Calculated properties

When a (010)-oriented surface of ordered Ga₀.₂₅Al₀.₇₅P₀.₂₅Sb₀.₇₅ [Cm] (8.5 Å film) is calculated with PET-MAD-S 1.6 (machine-learned potential), the specific surface energy is 0.63 J/m².
We ran rev-vdW-DF2 on HfPtSe₄ [P3̄m1] and found that its electronic DOS in a window of about ±0.4 eV centered on the Fermi energy is 0.146 states/eV per atom.
When a neutral lithium self-interstitial in ordered LiTa₀.₅Nb₀.₅O₃ [R3] (40-atom cell, from the pure elements) is calculated with SevenNet-l3i5 (machine-learned potential), the formation energy E_f is -1.28 eV.
We ran LDA on ordered Sc₀.₅Al₀.₅B₅N₆ [Imm2] (remark: doubtful) and found that its hole effective mass mh* harmonically averaged over directions is 2.391 m_e.
We ran PBEsol on a (112̄0)-oriented surface of Ba₂OS [R3̄m] (6.2 Å film) and found that its computed band gap is 1.61 eV.
When vacancy-ordered double perovskite Cs2TeCl6 [Fm-3m] is calculated with PBE, the lattice constant a is 10.84 Å, the density is 3.159 g/cm^3, the mean distance to the closest neighbouring atom is 2.860 Å and the Cs–neighbour distance averaged over the 12 closest atoms is 3.835 Å. Measurements on it find a = 10.47 Å (K2PtCl6 type (J1_1)) and a density of 3.51 g/cm³ (cubic).
When a (112̄0)-oriented surface of CoNiSi₄ [R3̄m] (3.8 Å film) is calculated with r2SCAN (remark: doubtful: it includes the strain energy of another functional's geometry), the specific surface energy is 1.68 J/m².
We ran MS2 on a sheet of CoBr2 and found that its conduction band minimum below the vacuum level is 5.00 eV.
We ran PBE on CoNiRu₂Si₈ [C2/m] and found that its computed band gap is 0.00 eV.
When the neutral chlorine vacancy (site 2 of 3) in BrCl₅Cs₆ [Cmmm] (24-atom cell) is calculated with PBE0 (remark: doubtful), the cell spin magnetic moment is 0.000 μB and the highest spin moment of any atom is 0.000 μB.
We ran PBE on a (100)-oriented surface of ordered Zr₀.₄Ti₀.₆N [C2/m] (18.0 Å film) and found that its computed band gap is 0.00 eV.
We ran HSE06 on zirconium-site titanium in ordered Hf₀.₅Zr₀.₅O₂ [Cmmm] (1 in 4) and found that its computed largest energy gap near the Fermi level is 4.319 eV and its computed gap between the highest occupied and lowest unoccupied levels is 4.319 eV.
When the (010) surface of Sb4S3Te3 [C2/m] (8.2 Å film) is calculated with r2SCAN, the computed minimum direct band gap is 1.038 eV.
When a 2D sheet of ordered In₀.₅Ga₀.₅Se [P6₃mc] (1 layer) is calculated with HSE06@PBE, the computed band gap is 2.35 eV.
When ordered Sn₀.₅Ge₀.₅O₂ [Cmmm] is calculated with rigid-ion Morse (force field), the bulk elastic modulus is 247 GPa.
When a neutral H interstitial in Cs2AgInBr6 [I4/mmm] (30-atom cell) is calculated with PBE, the maximum host-atom displacement Δr_max is 0.722 Å.
When a (112̄0)-oriented surface of AgAl₂Cu [P6̄m2] (4.3 Å film) is calculated with PBEsol, the mean distance to the closest neighbouring atom is 2.492 Å, the film thickness t from the outermost nuclear positions is 2.850 Å and the min. internuclear distance is 2.374 Å.
We ran LDA on tellurium-site phosphorus in chromium silicon telluride [R3̄] (1 in 18) (remark: doubtful: it includes the strain energy of another functional's geometry) and found that its ΔE_sub is 0.65 eV.
We ran PBEsol on CoNi₂RuSi₈ [P4/mmm] (remark: doubtful: it includes the strain energy of another functional's geometry) and found that its enthalpy of mixing ΔH_mix from the Pm3̄m end members Ni₃RuSi₈ and Co₃RuSi₈ is -8.083 meV per atom.
We ran PBE on P substituting for C (next to 4 Si) in NbSiC2 [P3m1] (1 in 16) and found that its electronic DOS in a window of about ±0.4 eV centered on the Fermi energy is 0.311 states/eV per atom.
We ran LDA on MoSeTe [P3̄m1] and found that its computed largest energy gap near the Fermi level is 0.410 eV and its computed gap between the highest occupied and lowest unoccupied levels is 0.410 eV.
We ran PBE on barium-site lutetium in ordered Ba₀.₅Ca₀.₅F₂ [R3̄m] (1 in 4) and found that its cell spin magnetic moment is 1 μB and its highest spin moment of any atom is 0.079 μB.
We ran SevenNet-l3i5 (machine-learned potential) on neutral beryllium on the iridium site in BeCuIrLi [F4̄3m] (32-atom cell, from the pure elements) and found that its formation energy E_f is 1.06 eV.
We ran HSE06 on a (112̄0)-oriented surface of K₄P₂Zn [R3̄m] (5.7 Å film) and found that its conduction band minimum below the vacuum level is 1.36 eV.